DFT results

hexagonal Nb1 P2 Ta1 (P-6m2, no. 187), hafnium incorporated on the tantalum sublattice (Hf$_{Ta}$), substituted fraction x = 1/9 by GGA-PBE -> lattice constant a 3.332 Å, lattice constant c 6.691 Å, mean distance from the doped site to its 6 nearest neighbours 2.588 Å, change in volume per atom 0.773 %
hexagonal Ag1 Cd1 (P-6m2, no. 187) by GGA-PBEsol -> lattice constant a 3.003 Å, lattice constant c 4.673 Å, density 10.02 g/cm³, mean distance to the nearest neighbour 2.909 Å, shortest distance between two atoms 2.909 Å
B2 NiAl by r²SCAN -> lattice constant a 2.863 Å [expt.: a = 2.887 Å (B2)]
Y2AlSi2 (C2/m) by r²SCAN -> lattice constant a 7.016 Å, lattice constant b 8.751 Å, lattice constant c 4.074 Å
rhombohedral B1 Ga1 Sb2 (R3m, no. 160), selenium incorporated on the antimony sublattice (Se$_{Sb}$) (next to 3 B and 1 Ga), substituted fraction x = 1/14 by GGA-PBEsol -> lattice constant a 4.007 Å, lattice constant c 19.80 Å, mean distance from the doped site to its 4 nearest neighbours 2.603 Å, change in volume per atom 0.460 %
Mo1 S4 W1, 2D sheet by GGA-PBE -> lattice constant a 3.187 Å, lattice constant b 5.521 Å, height between the outermost atoms 3.134 Å
orthorhombic perovskite SrZrO$_3$ (Pnma, no. 62), lead incorporated on the strontium sublattice (Pb$_{Sr}$), substituted fraction x = 1/8 by GGA-PBEsol -> lattice constant a 5.816 Å, lattice constant b 8.170 Å, lattice constant c 5.765 Å, mean distance from the doped site to its 8 nearest neighbours 2.755 Å, change in volume per atom 0.219 %
tetragonal Ca1 F4 Sr1 (P4/mmm, no. 123), yttrium incorporated on the calcium sublattice (Y$_{Ca}$), substituted fraction x = 1/4 by GGA-PBE -> lattice constant a 4.028 Å, lattice constant c 5.743 Å, mean distance from the doped site to its 8 nearest neighbours 2.356 Å, change in volume per atom 1.049 %